- orthorhombic CoIn$_{2}$ in Fddd, no. 70, (100) surface, 7.7 Å slab: HISS (remark: doubtful: it includes the strain energy of another functional's geometry) surface energy γ -0.59 J/m^2
- monoclinic Pt$_{2}$S$_{5}$TaTe in Cm, no. 8: LDA (remark: doubtful: it includes the strain energy of another functional's geometry) formation energy from the elements -0.68 eV atom⁻¹
- tetragonal Nb$_{5}$Te$_{4}$ in I4/m, no. 87, $\mathrm{Lu_{Nb}}$ center (7-fold site), substituted fraction x = 1/15: r2SCAN (remark: doubtful: the cells may differ in a second way, such as a distortion that only some of them made, so their differences needn't come from the stated change) DOS near E$_{F}$ (about ±0.4 eV) 0.425 states/eV per atom
- tetragonal GaInLi$_{2}$Se$_{4}$ in I$\bar{4}$, no. 82: r2SCAN a-axis length 5.930 Å, unit-cell parameter c 11.29 Å
- monoclinic In$_{2}$O$_{3}$ in C2/m, no. 12, (001) surface, 6.6 Å slab: PBEsol CBM depth below vacuum 5.81 eV; vs measured: In2O3 (Ia-3): electron affinity = 4.5 eV
- MgHf3N in Cmcm, (110) surface, 12.5 Å film: PET-OMAD-S (machine-learned potential) surface energy γ 1.95 J/m^2
- tetragonal AlCu$_{8}$Ga$_{3}$Y$_{2}$ in P$\bar{4}$m2, no. 115: SevenNet-l3i5 (machine-learned potential) S-wave velocity of the polycrystalline material 2.111 km s⁻¹, Debye temperature from elastic wave velocities 286.7 K
- hexagonal Cu$_{5}$Sc in P6/mmm, no. 191: LDA DOS near E$_{F}$ (about ±0.4 eV) 0.580 states/eV per atom
- rhombohedral AlCTi$_{3}$ in R$\bar{3}$m, no. 166: mBEEF DOS near E$_{F}$ (about ±0.4 eV) 0.661 states/eV per atom
- FeIr2Co4 in Amm2: PBEsol net magnetic moment μ 1.22 Bohr magnetons per atom
- monoclinic B$_{2}$La$_{4}$N$_{2}$O$_{3}$ in Cm, no. 8: PBEsol average N nearest-neighbor distance 1.474 Å, average O nearest-neighbor distance 1.854 Å
- tetragonal AgRh$_{3}$Sb$_{4}$Sr$_{2}$ in P$\bar{4}$m2, no. 115, $\mathrm{Ru_{Rh}}$ center (4-fold site), dopant: Ru, 8.33%: r2SCAN DOS near E$_{F}$ (about ±0.4 eV) 0.531 states/eV per atom
- La3Pd6Zn2Al in P-3m1, (10-10) surface, 14.7 Å film: HSE06 electron work function 3.82 eV
- monoclinic Ba$_{2}$LaO$_{6}$Ta in C2/m, no. 12, $\mathrm{Mn_{Ta}}$ center, substituted fraction x = 1/4: r2SCAN+rVV10 total spin moment per cell 2 μ_B, maximum local spin moment 2.194 μ_B
- monoclinic Cd$_{5}$S$_{2}$SeTe$_{2}$ in Cm, no. 8, (010) surface, 4.3 Å slab: PBEsol CBM depth below vacuum 3.63 eV
- monoclinic PtSSe$_{5}$SnZr in Cm, no. 8: rev-vdW-DF2 hole effective mass (harmonic mean over directions) 0.319 mₑ, mixing energy relative to ZrSnPtS$_{6}$ and ZrSnPtSe$_{6}$ in the Cm structure 0.501 meV per atom
- hexagonal CaCuMg in P$\bar{6}$2m, no. 189, (10$\bar{1}$0) surface, 19.5 Å slab: PBEsol electron work function 2.86 eV
- triclinic ordered ZnS$_{0.25}$Te$_{0.75}$ in P1, no. 1, $\mathrm{V_{Te}}^{0}$ center (site 1 of 3), 32-atom supercell, referenced to the pure elements: HSE06 energy of formation 3.13 eV
- tetragonal AgAu$_{4}$Pd$_{4}$ in I4/mmm, no. 139, (100) surface, 4.2 Å slab: HSE06 (remark: doubtful: it includes the strain energy of another functional's geometry) surface energy γ 1.35 J/m^2
- orthorhombic ordered Cd$_{0.5}$Zn$_{0.5}$Te in Pmc2$_{1}$, no. 26, (010) surface, 7.7 Å slab: HSE12s ionisation energy 5.77 eV
- MgTi5 in P-6m2, neutral Ti vacancy (site 2 of 3), 24-atom cell, Ti-rich: PBEsol energy of formation 2.34 eV
- fluorite-type PtSn$_{2}$, $\mathrm{Lu_{Sn}}$ center, substituted fraction x = 1/16: HSE06 substitution energy E$_{sub}$ -1.96 eV
- orthorhombic Ag$_{2}$SeSiTe$_{2}$ in Cmc2$_{1}$, no. 36, (010) surface, 3.7 Å slab: HSE06 theoretical lowest direct bandgap 2.506 eV
- hexagonal Co$_{2}$Ga$_{3}$Ti$_{3}$ in P$\bar{6}$2m, no. 189: TASK DOS near E$_{F}$ (about ±0.2 eV) 0.432 states/eV per atom